Simulation summary

When orthorhombic PrMn<sub>2</sub>SiGe [Cmcm, no. 63] is calculated with DFT (PBEsol), the magnetization M is 1.04 Bohr magnetons per atom.
When Fe2CoIr6 [P-31m] (+4.5% biaxial strain in the (0001) plane) is calculated with DFT (PBEsol), the magnetization M is 0.79 Bohr magnetons per atom.
When rhombohedral cobalt dioxide (CoO<sub>2</sub>) [R-3m, no. 166] is calculated with vdW-DF2, the magnetization M is 0.29 Bohr magnetons per atom.
When RbFeSe2 [C2/c] (+0.8% biaxial strain in the (010) plane) is calculated with DFT (PBEsol), the magnetization M is 0.00 Bohr magnetons per atom.
When MnSnN2 [I-42d] is calculated with DFT (PBEsol) (remark: not the ground state), the magnetization M is 1.22 Bohr magnetons per atom.
We ran DFT (PBEsol) on cubic ZrCoCuZn [F-43m, no. 216] and found that its magnetization M is 0.09 Bohr magnetons per atom.
We ran hybrid DFT (HSE06) on trigonal NbMo<sub>3</sub>Se<sub>2</sub>Te<sub>6</sub> [P3m1, no. 156] and found that its magnetization M is 0.07 Bohr magnetons per atom.
When NbFeIr6 [P-6m2] is calculated with GAM (remark: not the ground state), the magnetization M is 0.44 Bohr magnetons per atom.
We ran AM05 on VCrPt4 [Pmmm] (+3% uniaxial strain along [010]) and found that its magnetization M is 0.22 Bohr magnetons per atom.
When Y2CrN [R-3m] is calculated with MS-B86bl, the magnetization M is 0.81 Bohr magnetons per atom.
We ran r2SCAN+rVV10 on stannite Ag<sub>2</sub>CoSnS<sub>4</sub> (-1.6% biaxial strain parallel to (100)) and found that its magnetization M is 0.00 Bohr magnetons per atom.
We ran hybrid DFT (HSE06) on Cu2MoBr6 [R-3] and found that its magnetization M is 0.22 Bohr magnetons per atom.
We ran LAK on monoclinic Li<sub>3</sub>CrMo<sub>2</sub>O<sub>6</sub> [C2/m, no. 12] (remark: not the ground state; doubtful) and found that its magnetization M is 0.08 Bohr magnetons per atom.
We ran DFT (r2SCAN) on Zr3Co4Zn [R-3m] and found that its magnetization M is 0.29 Bohr magnetons per atom.
When FeCd2 [Cmcm] (on the lattice of FeZn2) is calculated with rMS-RPBEl, the magnetization M is 0.77 Bohr magnetons per atom.
We ran OFR2 on tetragonal MnCu [P4/mmm, no. 123] and found that its magnetization M is 0.00 Bohr magnetons per atom.